{"formula": "amorphous In-Ga-Zn-O (In:Ga:Zn = 3:2:1)", "case": "O atom (bonded to 2 In and 1 Ga; 3.35 Å from the defect) at an O vacancy (charge +2; the missing O was bonded to 2 In and 1 Ga; nearest metals Ga at 2.3 Å, In at 2.5 Å, In at 2.6 Å, Zn at 2.9 Å and In at 3.1 Å)", "xc": "LAK on r2SCAN geometries", "remark": "such values missed their lab check; a learned potential made the glass", "¹⁷O quadrupole coupling constant (C_Q) [MHz]": 5.17}
{"formula": "amorphous In-Ga-Zn-O (In:Ga:Zn = 4:1:1)", "case": "In atom (bonded to 5 O; 3.00 Å from the defect) at an O vacancy with one H 3.7 Å away (charge -1; as H on metal; the missing O was bonded to 4 In; the metals nearest to the vacant site are Ga at 1.7 Å, In at 1.7 Å, In at 1.8 Å, In at 3.2 Å and Zn at 3.6 Å)", "xc": "HSE06 on r2SCAN geometries", "remark": "such values missed their lab check, which had only other elements; a learned potential made the glass; it may ionize in a larger cell; metals trap two of the electrons, and in HSE06 such forms are almost never as stable as charge +1; the sign means little, as η is near 1", "C_Q(¹¹⁵In) [MHz]": -406}
{"formula": "gaseous SbMe2(NHMe)", "case": "name: dimethyl(methylamido)antimony", "xc": "G0W0@ωB97X-D3(BJ)//ωB97X-D3(BJ)", "remark": "not checked against measurements", "IE of occupied level 14, numbered from the top with degenerate levels merged [eV]": 22.6, "IE of occupied level 15, numbered from the top with degenerate levels merged [eV]": 26.7}
{"formula": "non-crystalline Ga-Zn oxide of metal composition Ga:Zn = 5:1", "case": "O atom (bonded to 2 Ga and 1 Zn; 3.74 Å from the defect) at an O vacancy (charge +2; the missing O was bonded to 3 Ga; nearest metals Ga at 1.8 Å, Ga at 2.4 Å, Ga at 2.6 Å, Ga at 2.9 Å and Ga at 3.3 Å)", "xc": "r²SCAN", "remark": "such values missed their lab check; a learned potential made the glass; includes a lasting rearrangement of the glass", "¹⁷O quadrupole coupling constant (C_Q) [MHz]": 5.51, "asymmetry η_Q of the quadrupole coupling tensor": 0.70}
{"formula": "(11̄02)-oriented α-Al₂O₃ with a hydroxylated surface (4.1 terminal and 4.1 bridging OH sites/nm²)", "case": "band of the Si-O stretch of O bonded to Al and Si (mixed with the Al-O stretch of O bonded to Al and Si; one mode per cell) at the reacting site after the step O-H* + SiMe3(NMe2) → O-SiMe3* + HNMe2, computational cell 1.2 nm² in area", "xc": "r2SCAN+rVV10", "remark": "the product may have lower forms", "mean bond distance of the stretching bonds [Å]": 1.636, "axial component of the bond's Cartesian interatomic force constant [eV/Å²]": 25.5, "share of the assigned vibration in the band [%]": 67}
{"formula": "reaction of adsorbed HCl with adsorbed O to give adsorbed OH and adsorbed Cl on Ru(0001) pre-covered with 9.8 O atoms per nm²", "case": "slab area 1.02 × 10⁻¹⁴ cm² per cell", "xc": "optB88-vdW//rev-vdW-DF2", "remark": "not checked against measurements", "reaction energy with each species adsorbed separately [eV]": -0.65}
{"formula": "thermal ALD of ScSi on Sc/Si-terminated ScSi(010) (axes c < a < b) from Sc(Me-amd)3, then Si3H8", "case": "doses: 10 Pa for 2 s then 100 Pa for 10 s, with 5 s purges, Me-amd: N,N'-dimethylacetamidinate", "xc": "a mean-field microkinetic model on RPBE//rev-vdW-DF2 (worse than guessing on published processes)", "remark": "this model missed its lab check; the model has no silicide that is richer in Si; the model has no sink for the precursor's carbon, so any that stays limits growth; no growth of ScSi; that may be false, as this functional puts deposition too far uphill", "net growth per cycle (GPC) of Sc at 100 °C [atoms/nm²]": 0.00, "net growth per cycle (GPC) of Sc at 200 °C [atoms/nm²]": 0.00, "net growth per cycle (GPC) of Sc at 300 °C [atoms/nm²]": 0.00, "net growth per cycle (GPC) of Sc at 400 °C [atoms/nm²]": 0.00}
{"formula": "O vacancy with added H near the Al₂O₃/In₀.₅Ga₀.₅As(110) interface", "case": "0.3 Å inside the amorphous Al₂O₃ layer, measured from interface 1 with the upper (110) face of In₀.₅Ga₀.₅As", "xc": "r²SCAN", "remark": "one site in one model; the passivant doesn't stay bonded at the defect; its depth differs with its charge; this method missed its lab check", "r(O-H) at charge +1 [Å]": 0.973, "oxygen–hydrogen harmonic stretching wavenumber, charge state +1 [cm^-1]": 3559, "anharmonic O-H stretch wavenumber, charge state +1 [cm^-1]": 3320, "harmonic O-D stretching-mode wavenumber in the +1 charge state [cm^-1]": 2591, "anharmonic stretch wavenumber of the O-D bond, charge +1 [cm^-1]": 2465}